Simulation summary

Al₂O₃/Al₀.₂₅Ga₀.₇₅N(0001) interface with a nearby oxygen vacancy, Ga-face (0001) Al₀.₂₅Ga₀.₇₅N/a-Al₂O₃ interface 1, site 2.7 Å into the Al₂O₃, bonded to 4 Al
functional: r2SCAN
remark: one site in one model; includes a wider rearrangement of the stack; not converged with the cell's size; a lower structure may be missing; the same calculation in HSE06 missed its lab check
thermodynamic charge-state transition energy (+2/0) from the valence band top of Al₀.₂₅Ga₀.₇₅N: 2.88 eV

N vacancy near the interface of Si₃N₄ on the polar faces of Al₀.₂₅Ga₀.₇₅N, N-face (000-1) Al₀.₂₅Ga₀.₇₅N/a-Si₃N₄ interface 2, site 3.7 Å into the Si₃N₄, bonded to 3 Si
functional: HSE06
remark: one site in one model; a metastable level; the glass itself may hold the carrier; includes a wider rearrangement of the stack; the defect moves or rebonds away from this site; not converged with the cell's size; this method missed its lab check
thermodynamic charge-state transition energy (+3/+2) from the valence band top of Al₀.₂₅Ga₀.₇₅N: 3.11 eV
trap level (+3/+2) below E_C of Al₀.₂₅Ga₀.₇₅N: 0.61 eV
(+3/+2) charge transition level above the VBM of amorphous Si₃N₄: 2.47 eV
E_CBM(a-Si₃N₄) − ε(+3/+2): 1.97 eV